Calculated properties

The C_O–Sn_Si pair in alpha-quartz silicon dioxide (charge -1, spin 1/2, about C1 symmetry, nucleus: O with 2 Si at 1.60 to 1.61 Å, 3.22 Å from the atom with the most spin) was studied in HSE, where its l = 1 component of the spin population in the atom's PAW sphere equals 0.004 electrons. C on Si's site next to C on Si's site in β-Si3N4 [P63/m] (charge -1, spin 1/2, about C1 symmetry, nucleus: N with 1 C at 1.47 Å and 2 Si at 1.76 to 1.78 Å, 1.47 Å from the atom with the most spin) was studied in HSE (remark: this charge is never the stable one), where its l = 1 component of the spin population in the atom's PAW sphere equals 0.011 electrons. The V_N defect in aluminum nitride (charge +2, spin 1/2, about C3v symmetry, nucleus: N with 4 Al at 1.83 to 1.92 Å, 1.83 Å from the atom with the most spin, mean of 6 alike) was studied in HSE, where its l = 1 component of the spin population in the atom's PAW sphere equals 0.012 electrons. The C_O–N_O pair in monoclinic hafnium dioxide (charge 0, spin 1/2, on the O site with 4 Hf at a mean 2.20 Å and the O site with 3 Hf at a mean 2.08 Å, about C1 symmetry, nucleus: N with 1 C at 1.46 Å and 4 Hf at 2.09 to 2.55 Å, part of the defect, 1.46 Å from the atom with the most spin) was studied in HSE (remark: this charge is never the stable one), where its l = 1 component of the spin population in the atom's PAW sphere equals 0.086 electrons. Within HSE, the Sn_In–Zn_Ga pair in IGZO [P2/m] (Ga and Zn ordered in rows, charge +1, spin 1/2, on the In site with 6 O at a mean 2.19 Å, about Cs symmetry, nucleus: O with 1 Ga at 1.94 Å and 2 Zn at 2.06 to 2.07 Å, with the most spin) is found to have a l = 1 component of the spin population in the atom's PAW sphere of 0.649 electrons. Within HSE, the La_Zr defect in HZO [Pc] (polar orthorhombic phase, Hf and Zr in alternate (001) planes, charge 0, spin 1/2, about C1 symmetry, nucleus: O with 1 Hf at 2.08 Å, 1 O at 2.08 Å, 1 Zr at 2.12 Å and 1 La at 2.32 Å, with the most spin) (remark: a lower, rearranged state exists) is found to have a l = 1 component of the spin population in the atom's PAW sphere of 0.459 electrons. The V_O–V_Ti pair in rutile (titania) (charge -1, spin 1/2, about C1 symmetry, nucleus: O with 2 Ti at 1.75 to 1.86 Å, 2.77 Å from the atom with the most spin) was studied in HSE (remark: this charge is never the stable one), where its l = 1 component of the spin population in the atom's PAW sphere equals 0.021 electrons. The O_i defect in α-aluminium oxide (charge +2, spin 1, about C1 symmetry, nucleus: O with 1 O at 1.33 Å and 3 Al at 1.88 to 2.18 Å, 1.33 Å from the atom with the most spin) was studied in HSE (remark: a lower, rearranged state exists; the ground state is unsure), where its l = 1 component of the spin population in the atom's PAW sphere equals 0.215 electrons. The N_O–H_i pair in disilicon dinitride oxide [Cmc21] (charge +1, spin 1/2, about Cs symmetry, nucleus: N with 1 H at 1.03 Å and 2 Si at 1.78 Å, part of the defect and with the most spin) was studied in HSE, where its l = 1 component of the spin population in the atom's PAW sphere equals 0.433 electrons. Interstitial N in wurtzite GaN [P63mc] (charge +1, spin 1, about Cs symmetry, nucleus: N with 4 Ga at 1.91 to 1.96 Å, 2.87 Å from the atom with the most spin, mean of 4 alike) was studied in HSE, where its l = 1 component of the spin population in the atom's PAW sphere equals 0.021 electrons. The Fe_Zr defect in monoclinic zirconium oxide [P21/c] (charge +1, spin 5/2, about C1 symmetry, nucleus: O with 1 Fe at 1.97 Å and 3 Zr at 2.21 to 2.36 Å, 1.97 Å from the atom with the most spin) was studied in HSE, where its l = 1 component of the spin population in the atom's PAW sphere equals -0.007 electrons. Within HSE, the C_O–F_O pair in β-gallia (charge 0, spin 1/2, on the O site with 3 Ga at a mean 1.91 Å and the O site with 3 Ga at a mean 1.87 Å, about C1 symmetry, nucleus: O with 3 Ga at 1.87 to 1.93 Å, 3.04 Å from the atom with the most spin) (remark: this charge is never the stable one) is found to have a l = 1 component of the spin population in the atom's PAW sphere of 0.009 electrons.